Task: estimate the DD-PBE0 on HSE06 geometries result for interstitial O in α-Al2O3 (R-3c) (charge -1, spin 1/2, about C2 symmetry, nucleus: Al with 6 O at 1.84 to 2.06 Å, 1.84 Å from the atom with the most spin, mean of 2 alike) (remark: this charge is never the stable one; the isotropic part lacks core polarization).
Answer: isotropic ²⁷Al hyperfine coupling a -13.3 MHz and axial ²⁷Al hyperfine coupling b (A∥ = a + 2b) 0.74 MHz